DFT results

gaseous HfH(iPr)3⁻, doublet, anion of: hydridotriisopropylhafnium by ωB97X-D3(BJ) (remark: the ion is at best metastable) => largest C–Hf–H bond angle 136 °